AgAl2Bi4N4Zr8 (Pm) by DFT (r2SCAN) → net magnetization 0.00 Bohr magnetons per atom
AlBeKTe3 (C2/c) by hybrid DFT (HSE06) → calculated Eg^dir 2.89 eV, calculated energy gap including spin-orbit interaction 2.60 eV
LiSc2Te4 (R-3m) by r2SCAN+rVV10 → enthalpy of formation -1.23 eV per atom
SnGe2 (P-3m1) by DFT (r2SCAN) → net magnetization 0.00 Bohr magnetons per atom